Simulation summary

1. tetragonal CaZnO₂ [I4₁/amd, No. 141]: GGA-PBEsol heat of formation -2.2 eV per atom
2. MnFeNi2 [Pmmm], +2% biaxial strain in the (100) plane, other dimensions held: GGA-PBE mean nearest-neighbour (NN) spacing 2.558 angstrom, shortest bond length from Mn to its first coordination sphere 2.582 angstrom, d_max from Mn to its first coordination shell 2.681 angstrom
3. orthorhombic ordered Hf₀.₅Ti₀.₅Si [Cmmm, No. 65]: LDA density of electronic states g(E) within roughly 0.2 eV on either side of the Fermi level 0.478 states/eV per atom
4. tetragonal Ge₃C [P-4m2, No. 115]: r²SCAN (remark: without LO-TO splitting) maximum zone-center phonon frequency (no LO-TO splitting) 571 cm⁻¹